First-principles data

pristine monoclinic HfO₂(1̄11), reaction Hf(tfac)4* + 4 H* (on O) → Hf vacancy holding 4 H + Hf(tfac)4(g) (tfac = trifluoroacetylacetonate) at a top Hf atom (originally bonded to 6 O), lateral cell area of 1.31 nm² by rev-vdW-DF2//r²SCAN+rVV10 (remark: not checked against measurements; a state may be metastable; crowded by its periodic images) => ΔE_des of the etch product 3.65 eV
α-AlF3(01-12) at its fivefold site, reaction Al(NMe2)3* → Al vacancy + Al(NMe2)3(g) at a top Al atom (originally bonded to 5 F), 1.92 nm² cell by RPBE//r²SCAN+rVV10 (remark: not checked against measurements; a state may be metastable) => ΔE_des of the etch product 1.22 eV
NiCl₂(101̄4) with an extra NiCl₂ formula unit, reaction Ni(NH3)* + 2 Cl* → NiCl2(NH3)(g) at the added Ni atom (originally bonded to 4 Cl), lateral cell area of 1.44 nm² by r²SCAN+rVV10 (remark: not checked against measurements) => ΔE_des of the etch product 1.95 eV
LaF₃(0001) facet, reaction LaH2* + F* → La vacancy + LaH2F(g) at a top La atom (originally bonded to 9 F), lateral cell area of 1.33 nm² by HSE06-D3(BJ)//r²SCAN+rVV10 (remark: not checked against measurements) => ΔE_des of the etch product 6.35 eV